Computed values

FeAu5 [Cmmm] was studied in PET-OMat-S (machine-learned potential) (remark: not the ground state), where its VRH shear modulus G equals 18.05 GPa, its VRH Young's modulus equals 51.81 GPa, its ν_VRH equals 0.435, its polycrystalline longitudinal elastic wave velocity v_l equals 3.061 km/s, its polycrystalline transverse sound velocity equals 1.037 km/s and its Debye temperature derived from elastic moduli equals 136.2 K.

Within SevenNet-0 (machine-learned potential), Co5PtCu [I4mm] is found to have a VRH shear modulus G of 58.09 GPa, a VRH Young's modulus of 159.3 GPa, an elastic stiffness constant C11 of 339.6 GPa, an elastic stiffness constant C12 of 145.6 GPa, an elastic stiffness constant C13 of 172.9 GPa and an elastic stiffness constant C33 of 224.3 GPa.

Within PET-OMat-S (machine-learned potential), Hf7Mn2 [C2/m] is found to have a VRH shear modulus G of 48.89 GPa, a VRH Young's modulus of 128.8 GPa, a ν_VRH of 0.317, a polycrystalline longitudinal elastic wave velocity v_l of 3.764 km/s, a polycrystalline transverse sound velocity of 1.949 km/s and a Debye temperature derived from elastic moduli of 241.4 K.

Within MACE-MPA-0 (machine-learned potential), Cu2HgGeSTe3 [Cm] is found to have a VRH shear modulus G of 16.43 GPa, a VRH Young's modulus of 43.68 GPa, a ν_VRH of 0.329, a polycrystalline longitudinal elastic wave velocity v_l of 3.234 km/s, a polycrystalline transverse sound velocity of 1.632 km/s and a Debye temperature derived from elastic moduli of 180.7 K.

Within r2SCAN, ordered Ga0.5Al0.5P [C2/m] is found to have a VRH shear modulus G of 53.14 GPa, a VRH Young's modulus of 130.8 GPa, a ν_VRH of 0.231, a Vickers hardness predicted by an empirical model of 8.024 GPa and a polycrystalline longitudinal elastic wave velocity v_l of 6.902 km/s.

Within SevenNet-0 (machine-learned potential), CoNi7 [Fm-3m] is found to have a VRH shear modulus G of 79.53 GPa, a VRH Young's modulus of 213.6 GPa, an elastic stiffness constant C11 of 288.8 GPa, an elastic stiffness constant C12 of 195.3 GPa, an elastic stiffness constant C44 of 113.5 GPa and a ν_VRH of 0.343.

Within PET-OMAD-S (machine-learned potential), NiAs-type NbS [P63/mmc] is found to have a VRH shear modulus G of 102.0 GPa, a VRH Young's modulus of 256.9 GPa, an elastic stiffness constant C11 of 243.9 GPa, an elastic stiffness constant C12 of 120.4 GPa, an elastic stiffness constant C13 of 142.6 GPa and an elastic stiffness constant C33 of 329.0 GPa.

Within EAM (force field), Ti3Ag3Pd2 [R-3m] is found to have a VRH shear modulus G of 34.50 GPa, a VRH Young's modulus of 94.82 GPa, an elastic stiffness constant C11 of 190.7 GPa, an elastic stiffness constant C12 of 104.7 GPa, an elastic stiffness constant C13 of 85.88 GPa and an elastic stiffness constant C33 of 195.0 GPa.

MgZr2N [C2/m] was studied in PET-OMat-S (machine-learned potential) (remark: doubtful), where its VRH shear modulus G equals 52.57 GPa, its VRH Young's modulus equals 130.2 GPa, its ν_VRH equals 0.238, its polycrystalline longitudinal elastic wave velocity v_l equals 5.497 km/s, its polycrystalline transverse sound velocity equals 3.222 km/s and its Debye temperature derived from elastic moduli equals 405.1 K.

C18H10Te4 [P-1] was studied in SevenNet-0+D3(BJ) (machine-learned potential), where its VRH shear modulus G equals 4.98 GPa, its VRH Young's modulus equals 13.09 GPa and its ν_VRH equals 0.313.

Mo2CrMn [Fm-3m] was studied in HSE06 (remark: doubtful), where its VRH shear modulus G equals 137.1 GPa, its ν_VRH equals 0.293, its polycrystalline longitudinal elastic wave velocity v_l equals 7.055 km/s, its polycrystalline transverse sound velocity equals 3.817 km/s and its Debye temperature derived from elastic moduli equals 536.9 K.

Pb3Au2Zn2P4 [P-3m1] was studied in PET-OMat-S (machine-learned potential), where its VRH shear modulus G equals 23.94 GPa, its VRH Young's modulus equals 63.94 GPa, its elastic stiffness constant C11 equals 106.5 GPa, its elastic stiffness constant C12 equals 55.98 GPa, its elastic stiffness constant C13 equals 47.85 GPa and its elastic stiffness constant C33 equals 77.04 GPa.

V3Fe4Ga [Pmmm] was studied in MACE-MPA-0 (machine-learned potential), where its VRH shear modulus G equals 77.50 GPa, its VRH Young's modulus equals 200.8 GPa, its ν_VRH equals 0.295, its polycrystalline longitudinal elastic wave velocity v_l equals 5.853 km/s, its polycrystalline transverse sound velocity equals 3.154 km/s and its Debye temperature derived from elastic moduli equals 459.4 K.

Y2Ni4InSi3 [P-4m2] was studied in SevenNet-l3i5 (machine-learned potential), where its VRH shear modulus G equals 40.02 GPa, its VRH Young's modulus equals 109.0 GPa, its elastic stiffness constant C11 equals 179.3 GPa, its elastic stiffness constant C12 equals 102.0 GPa, its elastic stiffness constant C13 equals 112.1 GPa and its elastic stiffness constant C33 equals 170.7 GPa.

CsKGe2Bi2 [P3m1] was studied in PBEsol, where its VRH shear modulus G equals 14.12 GPa, its VRH Young's modulus equals 35.61 GPa, its elastic stiffness constant C11 equals 47.38 GPa, its elastic stiffness constant C12 equals 19.42 GPa, its elastic stiffness constant C13 equals 13.35 GPa and its elastic stiffness constant C33 equals 38.80 GPa.

Within r2SCAN, MgCdHg2Se4 [R3m] is found to have a VRH shear modulus G of 14.98 GPa, a VRH Young's modulus of 40.90 GPa, an elastic stiffness constant C11 of 75.95 GPa, an elastic stiffness constant C12 of 40.62 GPa and an elastic stiffness constant C13 of 35.29 GPa.

CrFe4Ni3 [C2] was studied in PET-OMat-S (machine-learned potential), where its VRH shear modulus G equals 65.19 GPa, its VRH Young's modulus equals 166.8 GPa, its ν_VRH equals 0.280, its polycrystalline longitudinal elastic wave velocity v_l equals 5.063 km/s, its polycrystalline transverse sound velocity equals 2.801 km/s and its Debye temperature derived from elastic moduli equals 414.3 K.

Within MACE-MPA-0 (machine-learned potential), CuNiPt6 [I4/mmm] is found to have a VRH shear modulus G of 70.28 GPa, a VRH Young's modulus of 191.4 GPa, an elastic stiffness constant C11 of 299.1 GPa, an elastic stiffness constant C12 of 207.8 GPa, an elastic stiffness constant C13 of 198.4 GPa and an elastic stiffness constant C33 of 278.6 GPa.

CaNi2AlIn [I-4m2] was studied in MACE-MPA-0 (machine-learned potential), where its VRH shear modulus G equals 25.10 GPa, its VRH Young's modulus equals 67.16 GPa, its elastic stiffness constant C11 equals 96.06 GPa, its elastic stiffness constant C12 equals 45.21 GPa, its elastic stiffness constant C13 equals 59.56 GPa and its elastic stiffness constant C33 equals 103.7 GPa.

ordered Si0.5Ge0.5 [P-6m2] was studied in MACE-MPA-0 (machine-learned potential), where its VRH shear modulus G equals 46.70 GPa, its VRH Young's modulus equals 117.8 GPa, its elastic stiffness constant C11 equals 146.1 GPa, its elastic stiffness constant C12 equals 55.54 GPa, its elastic stiffness constant C13 equals 41.03 GPa and its elastic stiffness constant C33 equals 175.2 GPa.

SrZn2O3 [Immm] was studied in SevenNet-0 (machine-learned potential), where its VRH shear modulus G equals 47.95 GPa, its VRH Young's modulus equals 126.3 GPa, its ν_VRH equals 0.317, its polycrystalline longitudinal elastic wave velocity v_l equals 5.568 km/s, its polycrystalline transverse sound velocity equals 2.880 km/s and its Debye temperature derived from elastic moduli equals 410.8 K.

Pb2HfTiO6 [Fm-3m] was studied in MACE-MPA-0+D3(BJ) (machine-learned potential), where its VRH shear modulus G equals 71.56 GPa, its VRH Young's modulus equals 189.4 GPa, its elastic stiffness constant C11 equals 309.9 GPa, its elastic stiffness constant C12 equals 112.8 GPa, its elastic stiffness constant C44 equals 57.65 GPa and its ν_VRH equals 0.323.

Within vdW-DF, Cd2HgS2Se [Imm2] is found to have a VRH shear modulus G of 12.35 GPa, a VRH Young's modulus of 33.97 GPa, a ν_VRH of 0.375, a polycrystalline longitudinal elastic wave velocity v_l of 3.380 km/s and a polycrystalline transverse sound velocity of 1.511 km/s.

InGa3Al3As7 [R3m] was studied in r2SCAN, where its VRH shear modulus G equals 42.76 GPa, its VRH Young's modulus equals 106.8 GPa, its elastic stiffness constant C11 equals 134.9 GPa, its elastic stiffness constant C12 equals 42.06 GPa and its elastic stiffness constant C13 equals 34.51 GPa.

Within PBEsol, Hg2PbSiP4 [I-4] is found to have a VRH shear modulus G of 30.88 GPa, a VRH Young's modulus of 80.50 GPa, an elastic stiffness constant C11 of 96.10 GPa, an elastic stiffness constant C12 of 54.21 GPa, an elastic stiffness constant C13 of 55.51 GPa and an elastic stiffness constant C33 of 91.95 GPa.

Ti2Pt3 [Immm] was studied in PET-MAD-S 1.6 (machine-learned potential), where its VRH shear modulus G equals 73.96 GPa, its VRH Young's modulus equals 195.6 GPa, its ν_VRH equals 0.323, its polycrystalline longitudinal elastic wave velocity v_l equals 4.388 km/s, its polycrystalline transverse sound velocity equals 2.246 km/s and its Debye temperature derived from elastic moduli equals 300.9 K.

Within PBEsol, LiAcFeH6 [P3m1] is found to have a VRH shear modulus G of 26.64 GPa, a VRH Young's modulus of 70.49 GPa, an elastic stiffness constant C11 of 117.7 GPa, an elastic stiffness constant C12 of 44.32 GPa and an elastic stiffness constant C13 of 41.22 GPa.

Within PET-OMat-S (machine-learned potential), Ti3Te4 [R-3] is found to have a VRH shear modulus G of 13.13 GPa, a VRH Young's modulus of 34.21 GPa, an elastic stiffness constant C11 of 48.13 GPa, an elastic stiffness constant C12 of 17.07 GPa, an elastic stiffness constant C13 of 21.84 GPa and an elastic stiffness constant C33 of 42.77 GPa.

Within PET-MAD-S 1.6 (machine-learned potential), PbCdSn2Se4 [P-1] is found to have a VRH shear modulus G of 23.91 GPa, a VRH Young's modulus of 62.20 GPa, a frequency of the highest optical mode at Γ in the computed cell of 149.2 1/cm, an energy relative to the P2/m ordering of -7.093 meV/atom, a ν_VRH of 0.301 and a polycrystalline longitudinal elastic wave velocity v_l of 3.521 km/s.

Within PBEsol, Pb4Mg2Se5Te [P-3m1] (on the lattice of Pb4Cd2Se5Te) is found to have a VRH shear modulus G of 28.05 GPa, a VRH Young's modulus of 71.09 GPa, an elastic stiffness constant C11 of 82.82 GPa, an elastic stiffness constant C12 of 30.66 GPa and an elastic stiffness constant C13 of 37.74 GPa.

CsVCl6 [F-43m] was studied in PET-OMat-S (machine-learned potential), where its VRH shear modulus G equals 1.28 GPa, its VRH Young's modulus equals 3.51 GPa, its elastic stiffness constant C11 equals 5.69 GPa, its elastic stiffness constant C12 equals 4.11 GPa, its elastic stiffness constant C44 equals 1.76 GPa and its ν_VRH equals 0.374.

Mg2ZrMoN4 [P2/m] was studied in SevenNet-0 (machine-learned potential), where its VRH shear modulus G equals 85.06 GPa, its VRH Young's modulus equals 222.2 GPa, its ν_VRH equals 0.306, its polycrystalline longitudinal elastic wave velocity v_l equals 7.368 km/s, its polycrystalline transverse sound velocity equals 3.894 km/s and its Debye temperature derived from elastic moduli equals 586.4 K.